DFT results

| compound | system | method | remark | result |
|---|---|---|---|---|
| hydroxylated α-Al2O3(0001) (15.3 bridging OH per nm²) with adsorbed C2F6 | coverage 0.73 per nm², intact | r2SCAN+rVV10 | - | deformation energy of the surface 0.00 eV; deformation energy of the adsorbate 0.00 eV; interaction energy of the deformed adsorbate and surface -0.30 eV; nonlocal dispersion term of the adsorption energy -0.21 eV |
| NMe3 adsorbed on Ru(0001), with a full layer of H in fcc hollows | coverage 0.99 per nm², intact | r2SCAN+rVV10 | - | deformation energy of the surface 0.04 eV; deformation energy of the adsorbate 0.01 eV; interaction energy of the deformed adsorbate and surface -0.75 eV; nonlocal dispersion term of the adsorption energy -0.42 eV |
| atomic H adsorbed on amorphous SiO2 with 2.1 OSiMe3 and 2.1 OH per nm² | coverage 0.69 per nm² | r2SCAN+rVV10 | one small patch, and a learned potential made the glass; the surface is metastable, as it has a lower form; at best metastable, as a reacted form is lower in r2SCAN+rVV10 | deformation energy of the surface 0.00 eV; interaction energy of the deformed adsorbate and surface -0.11 eV; nonlocal dispersion term of the adsorption energy -0.05 eV; zero-point energy change on adsorption 0.04 eV; highest harmonic wavenumber of the adsorbate 286 cm-1 |
| Ti(OMe)4 adsorbed on hydroxylated anatase TiO2(001), with 4.7 terminal OH per nm² | coverage 0.78 per nm², intact | r2SCAN+rVV10 | the real surface's reconstruction is left out | deformation energy of the surface 1.63 eV; deformation energy of the adsorbate 1.34 eV; interaction energy of the deformed adsorbate and surface -5.31 eV; nonlocal dispersion term of the adsorption energy -0.74 eV |
| N2 adsorbed on the W(110)(2×1)-O surface with O in threefold hollows at 1/2 ML | coverage 0.88 per nm², intact | r2SCAN+rVV10 | - | deformation energy of the surface 0.22 eV; deformation energy of the adsorbate 0.02 eV; interaction energy of the deformed adsorbate and surface -0.61 eV; nonlocal dispersion term of the adsorption energy -0.18 eV; zero-point energy change on adsorption 0.06 eV; highest harmonic wavenumber of the adsorbate 2203 cm-1 |
| hexafluorobutadiene adsorbed on Si(111), with one H on each top Si atom | coverage 0.87 per nm², intact | r2SCAN+rVV10 | - | deformation energy of the surface 0.00 eV; deformation energy of the adsorbate 0.00 eV; interaction energy of the deformed adsorbate and surface -0.30 eV; nonlocal dispersion term of the adsorption energy -0.23 eV |
| GaMe3 adsorbed on bare amorphous InGaZnO4 | coverage 0.86 per nm², intact | r2SCAN+rVV10 | one small patch, and a learned potential made the glass; at best metastable, as a reacted form is lower in r2SCAN+rVV10 | deformation energy of the surface 0.45 eV; deformation energy of the adsorbate 0.74 eV; interaction energy of the deformed adsorbate and surface -2.92 eV; nonlocal dispersion term of the adsorption energy -0.35 eV |
| In(EtCp) adsorbed on bare Cu(111) | coverage 1.14 per nm², intact | r2SCAN+rVV10 | - | deformation energy of the surface 0.01 eV; deformation energy of the adsorbate 0.13 eV; interaction energy of the deformed adsorbate and surface -1.94 eV; nonlocal dispersion term of the adsorption energy -0.61 eV |
| Cl2 adsorbed on Si0.5Ge0.5(100)-(2×1), with one Cl on each dimer atom | coverage 0.82 per nm², intact | r2SCAN+rVV10 | one random arrangement of the alloy; at best metastable, as a reacted form is lower in r2SCAN+rVV10 | deformation energy of the surface 0.00 eV; deformation energy of the adsorbate 0.00 eV; interaction energy of the deformed adsorbate and surface -0.21 eV; nonlocal dispersion term of the adsorption energy -0.12 eV; zero-point energy change on adsorption 0.01 eV; highest harmonic wavenumber of the adsorbate 526 cm-1 |
| MoO2Cl2 adsorbed on hydroxylated monoclinic HfO2(-111), with 2.3 terminal OH and 2.3 bridging OH per nm² | coverage 0.76 per nm², intact | r2SCAN+rVV10 | - | deformation energy of the surface 1.41 eV; deformation energy of the adsorbate 1.99 eV; interaction energy of the deformed adsorbate and surface -5.81 eV; nonlocal dispersion term of the adsorption energy -0.52 eV; zero-point energy change on adsorption 0.04 eV; highest harmonic wavenumber of the adsorbate 1019 cm-1 |
| NH3 adsorbed on Pt(111), with a quarter layer of O in fcc hollows (2×2) | coverage 0.94 per nm², intact | r2SCAN+rVV10 | - | deformation energy of the surface 0.08 eV; deformation energy of the adsorbate 0.01 eV; interaction energy of the deformed adsorbate and surface -1.49 eV; nonlocal dispersion term of the adsorption energy -0.22 eV; zero-point energy change on adsorption 0.14 eV; highest harmonic wavenumber of the adsorbate 3531 cm-1 |
| SiMe3(NEt2) adsorbed on Mo(110), with half a layer of O in threefold hollows (2×1) | coverage 0.89 per nm², intact | r2SCAN+rVV10 | - | deformation energy of the surface 0.02 eV; deformation energy of the adsorbate 0.14 eV; interaction energy of the deformed adsorbate and surface -1.13 eV; nonlocal dispersion term of the adsorption energy -0.70 eV |
| NO on an unsupported h-BN monolayer | coverage 0.74 per nm², intact | r2SCAN+rVV10 | - | deformation energy of the surface 0.00 eV; deformation energy of the adsorbate 0.00 eV; interaction energy of the deformed adsorbate and surface -0.15 eV; nonlocal dispersion term of the adsorption energy -0.08 eV; zero-point energy change on adsorption 0.02 eV; highest harmonic wavenumber of the adsorbate 1924 cm-1 |
| atomic S adsorbed on β-Si3N4(0001) with 6.0 NH2 and 6.0 NH per nm² | coverage 0.67 per nm² | r2SCAN+rVV10 | at best metastable, as a reacted form is lower in r2SCAN+rVV10 | deformation energy of the surface 0.49 eV; interaction energy of the deformed adsorbate and surface -2.41 eV; nonlocal dispersion term of the adsorption energy -0.13 eV; zero-point energy change on adsorption 0.04 eV; highest harmonic wavenumber of the adsorbate 311 cm-1 |
| GaMe3 adsorbed on bare TiN(111), ending in Ti | coverage 1.08 per nm², intact | r2SCAN+rVV10 | the slab's magnetism is unchecked; the slab's magnetism is probably much exaggerated; at best metastable, as a reacted form is lower in r2SCAN+rVV10 | deformation energy of the surface 0.08 eV; deformation energy of the adsorbate 0.67 eV; interaction energy of the deformed adsorbate and surface -3.04 eV; nonlocal dispersion term of the adsorption energy -0.51 eV |
| trisilylamine adsorbed on AlN(0001), with NH2 on three in four of the top Al atoms and NH3 on the rest | coverage 1.00 per nm², intact | r2SCAN+rVV10 | the slab has an unscreened polarization field | deformation energy of the surface 0.00 eV; deformation energy of the adsorbate 0.05 eV; interaction energy of the deformed adsorbate and surface -0.56 eV; nonlocal dispersion term of the adsorption energy -0.35 eV |
| HF adsorbed on bare bixbyite In2O3(111) | coverage 0.56 per nm², intact | r2SCAN+rVV10 | at best metastable, as a reacted form is lower in r2SCAN+rVV10 | deformation energy of the surface 0.02 eV; deformation energy of the adsorbate 0.01 eV; interaction energy of the deformed adsorbate and surface -0.34 eV; nonlocal dispersion term of the adsorption energy -0.08 eV; zero-point energy change on adsorption 0.03 eV; highest harmonic wavenumber of the adsorbate 4025 cm-1 |
| Zr(NMe2)4 adsorbed on a free monolayer of MoS2, with one top S in 16 missing | coverage 0.72 per nm², intact | r2SCAN+rVV10 | the gap nearly closes, so it's sensitive to the cell and method; a bond of the surface opens | deformation energy of the surface 0.01 eV; deformation energy of the adsorbate 0.31 eV; interaction energy of the deformed adsorbate and surface -1.22 eV; nonlocal dispersion term of the adsorption energy -0.81 eV |
| AlMe3 adsorbed on bare rutile GeO2(110) | coverage 0.93 per nm², intact | r2SCAN+rVV10 | the gap nearly closes, so it's sensitive to the cell and method; at best metastable, as a reacted form is lower in r2SCAN+rVV10 | deformation energy of the surface 0.25 eV; deformation energy of the adsorbate 0.47 eV; interaction energy of the deformed adsorbate and surface -2.02 eV; nonlocal dispersion term of the adsorption energy -0.44 eV |
| H2S on freestanding 1L-MoSe2 | coverage 0.66 per nm², intact | r2SCAN+rVV10 | - | deformation energy of the surface 0.00 eV; deformation energy of the adsorbate 0.00 eV; interaction energy of the deformed adsorbate and surface -0.16 eV; nonlocal dispersion term of the adsorption energy -0.11 eV; zero-point energy change on adsorption 0.03 eV; highest harmonic wavenumber of the adsorbate 2693 cm-1 |
| MeNH2 adsorbed on bare Co(0001) | coverage 1.19 per nm², intact | r2SCAN+rVV10 | - | deformation energy of the surface 0.13 eV; deformation energy of the adsorbate 0.02 eV; interaction energy of the deformed adsorbate and surface -1.32 eV; nonlocal dispersion term of the adsorption energy -0.26 eV |